Simulation summary

## Ba3Bi2CdO9 (space group P-3m1)
r2SCAN results
worst-axis ρ_0λ: 158 ×10⁻¹⁶ Ω m²